* zincblende boron monophosphide [F4̄3m, No. 216], Mo_{B} center, defect charge -1, conc. 1E20 cm-3, temp. 300 K, relaxation-time approx., w/o free-carrier scattering: HSE06 (partly with r2SCAN force constants) + T-matrix and Boltzmann transport (remark: the same calculation in r2SCAN missed its lab check on dopants that give free carriers; from a small supercell, whose images affect the defect strongly) 50% accumulation frequency of the lattice thermal conductivity 5.0 THz, phonon MFP at 50% thermal conductivity accumulation 160 nm
* cubic indium monoarsenide [F4̄3m, No. 216], Cuᵢ center, defect charge +1, conc. 1E20 cm-3, temp. 300 K, relaxation-time approx., w/o free-carrier scattering: HSE06 (partly with r2SCAN force constants) + T-matrix and Boltzmann transport (remark: the same calculation in r2SCAN missed its lab check on dopants that give free carriers; the defect's scattering is probably a little low; rough, as an atom is too loosely held to be harmonic) 50% accumulation frequency of the lattice thermal conductivity 1.0 THz, phonon MFP at 50% thermal conductivity accumulation 350 nm
* ZB indium monophosphide, Te_{P} center, defect charge +1, conc. 1E20 cm-3, temp. 300 K, relaxation-time approx., w/o free-carrier scattering: PBEsol (partly with r2SCAN force constants) + T-matrix and Boltzmann transport (remark: the same calculation in r2SCAN missed its lab check on dopants that give free carriers; the defect's scattering is probably a little low) 50% accumulation frequency of the lattice thermal conductivity 1.1 THz, phonon MFP at 50% thermal conductivity accumulation 220 nm
* IGZO [R3m, No. 160], N_{O} center, ordered configuration, Ga3Zn1-coordinated O site, defect charge -1, 1×10²⁰ defects per cm³, scattering by free carriers not included, in the relaxation time approximation at 300 K: r2SCAN + T-matrix and Boltzmann transport (remark: this method missed its lab check on dopants that give free carriers; the defect's scattering is probably a little low; the real, disordered material conducts heat much less well) 50% accumulation frequency of the lattice thermal conductivity 1.7 THz, phonon MFP at 50% thermal conductivity accumulation 180 nm
* ZB gallium monoarsenide, Feᵢ center, charge state 0, 2 unpaired spins, defect concentration 1e20 cm⁻³, at 300 K in the relaxation time approximation: r2SCAN + T-matrix and Boltzmann transport (remark: this method missed its lab check; leaves out scattering by the defect's spin or reorientation) 50% accumulation frequency of the lattice thermal conductivity 1.5 THz, phonon MFP at 50% thermal conductivity accumulation 200 nm
* 4H-carborundum, Sn_{Si} center, 4H structure, h site of the Si sublattice, 1e20 uncharged defects per cm³, single-mode RTA at 300 K: PBEsol (partly with r2SCAN force constants) + T-matrix and Boltzmann transport (remark: the same calculation in r2SCAN missed its lab check; from a small supercell, whose images affect the defect strongly) 50% accumulation frequency of the lattice thermal conductivity 2.6 THz, phonon MFP at 50% thermal conductivity accumulation 670 nm
* 2H-aluminium nitride, Sc_{Al} center, neutral defects, 1 × 10²⁰ cm⁻³, 300 K, RTA: HSE06 (partly with r2SCAN force constants) + T-matrix and Boltzmann transport (remark: the same calculation in r2SCAN missed its lab check) 50% accumulation frequency of the lattice thermal conductivity 3.7 THz, phonon MFP at 50% thermal conductivity accumulation 420 nm
* corundum-type gallia, Mg_{Ga} center, defect charge -1, conc. 1E20 cm-3, temp. 300 K, relaxation-time approx., w/o free-carrier scattering: r2SCAN + T-matrix and Boltzmann transport (remark: this method missed its lab check on dopants that give free carriers; the defect's scattering is probably a little low) 50% accumulation frequency of the lattice thermal conductivity 2.6 THz, phonon MFP at 50% thermal conductivity accumulation 70 nm
* diamond cubic Si [Fd-3m], interstitial Al, charge +1, no free-carrier scattering, 1e20 defects/cm³, 300 K, relaxation-time approximation: r2SCAN + T-matrix and Boltzmann transport (remark: this method missed its lab check on dopants that give free carriers) 50% accumulation frequency of the lattice thermal conductivity 1.8 THz, phonon MFP at 50% thermal conductivity accumulation 1200 nm
* β-trisilicon tetranitride [P6₃/m, No. 176], S_{N} center, N(2c) site on the C_3 axis, q = +1, no phonon–carrier scattering, n_def = 1×10²⁰ cm⁻³, T = 300 K, BTE-RTA: HSE06 (partly with r2SCAN force constants) + T-matrix and Boltzmann transport (remark: the same calculation in r2SCAN missed its lab check on dopants that give free carriers; the defect's scattering is probably a little low; this method makes the pure crystal's conductivity far too high) 50% accumulation frequency of the lattice thermal conductivity 3.6 THz, phonon MFP at 50% thermal conductivity accumulation 410 nm
* BN [F-43m], P on B's site, charge +1, 1 unpaired electron, no free-carrier scattering, 1e20 defects/cm³, 300 K, relaxation-time approximation: HSE06 (partly with r2SCAN force constants) + T-matrix and Boltzmann transport (remark: the same calculation in r2SCAN missed its lab check on dopants that give free carriers; the defect's scattering is probably a little low; leaves out scattering by the defect's spin or reorientation) 50% accumulation frequency of the lattice thermal conductivity 7.2 THz, phonon MFP at 50% thermal conductivity accumulation 480 nm
* wurtzite gallium mononitride, gallium vacancies, defect charge -3, conc. 1E20 cm-3, temp. 300 K, relaxation-time approx., w/o free-carrier scattering: PBEsol (partly with r2SCAN force constants) + T-matrix and Boltzmann transport (remark: the same calculation in r2SCAN missed its lab check on dopants that give free carriers; the defect's scattering is probably a little low; a lower structure may have been missed; this charge state may not be the stable one) 50% accumulation frequency of the lattice thermal conductivity 1.8 THz, phonon MFP at 50% thermal conductivity accumulation 830 nm
* wurtzite BeO [P63mc], N on O's site, charge -1, no free-carrier scattering, 1e20 defects/cm³, 300 K, relaxation-time approximation: PBEsol (partly with r2SCAN force constants) + T-matrix and Boltzmann transport (remark: the same calculation in r2SCAN missed its lab check on dopants that give free carriers; the defect's scattering is probably a little low; the change in the bonds probably reaches beyond the atoms calculated) 50% accumulation frequency of the lattice thermal conductivity 9.4 THz, phonon MFP at 50% thermal conductivity accumulation 83 nm
* alpha-aluminium oxide [R3̄c, No. 167], oxygen vacancies, neutral defects, 1 × 10²⁰ cm⁻³, 300 K, RTA: PBEsol (partly with r2SCAN force constants) + T-matrix and Boltzmann transport (remark: the same calculation in r2SCAN missed its lab check; a lower structure may have been missed; this charge state may not be the stable one) 50% accumulation frequency of the lattice thermal conductivity 4.4 THz, phonon MFP at 50% thermal conductivity accumulation 50 nm
* cubic diamond (carbon), K_{C} center, defect density 1e20 cm-3, +1 charge state, 2 unpaired spins, 300 K, BTE-RTA, electron-phonon scattering not included: r2SCAN + T-matrix and Boltzmann transport (remark: this method missed its lab check on dopants that give free carriers; leaves out scattering by the defect's spin or reorientation) 50% accumulation frequency of the lattice thermal conductivity 4.9 THz, phonon MFP at 50% thermal conductivity accumulation 1600 nm
* zincblende aluminium arsenide, Zn_{Al} center, defect charge -1, conc. 1E20 cm-3, temp. 300 K, relaxation-time approx., w/o free-carrier scattering: HSE06 (partly with r2SCAN force constants) + T-matrix and Boltzmann transport (remark: the same calculation in r2SCAN missed its lab check on dopants that give free carriers; the defect's scattering is probably a little low) 50% accumulation frequency of the lattice thermal conductivity 1.8 THz, phonon MFP at 50% thermal conductivity accumulation 290 nm
* zinc-blende GaSb [F-43m], Si on Ga's site, charge +1, no free-carrier scattering, 1e20 defects/cm³, 300 K, relaxation-time approximation: PBEsol (partly with r2SCAN force constants) + T-matrix and Boltzmann transport (remark: the same calculation in r2SCAN missed its lab check on dopants that give free carriers; the defect's scattering is probably a little low; the host's gap nearly or wholly closes in this functional) 50% accumulation frequency of the lattice thermal conductivity 1.1 THz, phonon MFP at 50% thermal conductivity accumulation 480 nm
* zincblende gallium monophosphide [F4̄3m, No. 216], Cu_{Ga} center, defect charge -2, conc. 1E20 cm-3, temp. 300 K, relaxation-time approx., w/o free-carrier scattering: PBEsol (partly with r2SCAN force constants) + T-matrix and Boltzmann transport (remark: the same calculation in r2SCAN missed its lab check on dopants that give free carriers; the defect's scattering is probably a little low; the change in the bonds probably reaches beyond the atoms calculated) 50% accumulation frequency of the lattice thermal conductivity 1.9 THz, phonon MFP at 50% thermal conductivity accumulation 680 nm
* bixbyite In2O3 [Ia-3], Fe on In's site, S6-symmetric In site, neutral, 5 unpaired electrons, 1e20 defects/cm³, 300 K, relaxation-time approximation: r2SCAN + T-matrix and Boltzmann transport (remark: this method missed its lab check; leaves out scattering by the defect's spin or reorientation) 50% accumulation frequency of the lattice thermal conductivity 1.5 THz, phonon MFP at 50% thermal conductivity accumulation 120 nm
* zincblende GeSi, Cr_{Si} center, ordered structural model, 1×10²⁰ neutral defects per cm³, each with 2 unpaired electrons, at 300 K within the RTA: HSE06 (partly with r2SCAN force constants) + T-matrix and Boltzmann transport (remark: the same calculation in r2SCAN missed its lab check; leaves out scattering by the defect's spin or reorientation; from a small supercell, whose images affect the defect strongly; the real, disordered material conducts heat much less well) 50% accumulation frequency of the lattice thermal conductivity 1.4 THz, phonon MFP at 50% thermal conductivity accumulation 800 nm
* argutite (germanium oxide), C_{O} center, neutral defects, 1 × 10²⁰ cm⁻³, 300 K, RTA: HSE06 (partly with r2SCAN force constants) + T-matrix and Boltzmann transport (remark: the same calculation in r2SCAN missed its lab check; the change in the bonds probably reaches beyond the atoms calculated) 50% accumulation frequency of the lattice thermal conductivity 3.9 THz, phonon MFP at 50% thermal conductivity accumulation 68 nm
* AlSb [F-43m], Sn on Sb's site, charge -1, no free-carrier scattering, 1e20 defects/cm³, 300 K, relaxation-time approximation: HSE06 (partly with r2SCAN force constants) + T-matrix and Boltzmann transport (remark: the same calculation in r2SCAN missed its lab check on dopants that give free carriers; the defect's scattering is probably a little low; the change in the bonds probably reaches beyond the atoms calculated) 50% accumulation frequency of the lattice thermal conductivity 1.8 THz, phonon MFP at 50% thermal conductivity accumulation 400 nm
* rutile tin(IV) oxide [P4₂/mnm, No. 136], Ti_{Sn} center, neutral defects, 1 × 10²⁰ cm⁻³, 300 K, RTA: PBEsol (partly with r2SCAN force constants) + T-matrix and Boltzmann transport (remark: the same calculation in r2SCAN missed its lab check) 50% accumulation frequency of the lattice thermal conductivity 2.8 THz, phonon MFP at 50% thermal conductivity accumulation 63 nm
* zincite (zinc monoxide), Zr_{Zn} center, defect charge +2, conc. 1E20 cm-3, temp. 300 K, relaxation-time approx., w/o free-carrier scattering: PBEsol (partly with r2SCAN force constants) + T-matrix and Boltzmann transport (remark: the same calculation in r2SCAN missed its lab check on dopants that give free carriers; the defect's scattering is probably a little low; the change in the bonds probably reaches beyond the atoms calculated) 50% accumulation frequency of the lattice thermal conductivity 2.2 THz, phonon MFP at 50% thermal conductivity accumulation 65 nm